Calculated properties

With GGA-PBEsol, we obtain for Mn$_3$Al$_5$ [Cmmm] a longest distance from Mn to its first shell of neighbours of 2.753 Å. With GGA-PBEsol, we obtain for MnFe [Cmmm] (-2.4% biaxial strain in the (010) plane) (remark: doubtful) a longest distance from Mn to its first shell of neighbours of 2.470 Å and a strain normal to the (010) plane of 2.236 %. With GGA-PBEsol, we obtain for ordered MnAl$_{1.5}$Ga$_{1.5}$ [C222] ((001) biaxial strain, ε = +1.2%) a longest distance from Mn to its first shell of neighbours of 2.740 Å and a strain normal to the (001) plane of -0.661 %. Calculations on Ti$_5$CrMn$_6$ [Immm] with r²SCAN yield a longest distance from Mn to its first shell of neighbours of 3.063 Å. With r²SCAN, we obtain for AgMnTiS$_4$ [Imma] a longest distance from Mn to its first shell of neighbours of 2.626 Å.